## Au$_2$Ba$_3$ (space group P4/mbm)
linear response in r²SCAN results
electron-phonon coupling constant λ (r2SCAN): 0.32

## Sc4CS2 (space group Cmmm)
linear response in r²SCAN results
electron-phonon coupling constant λ (r2SCAN): 0.26

## BeYBr (space group P-3m1)
linear response in r²SCAN results
electron-phonon coupling constant λ (r2SCAN): 0.59

## Ta$_2$KS$_4$ (space group Pmm2)
linear response in r²SCAN results
electron-phonon coupling constant λ (r2SCAN): 0.68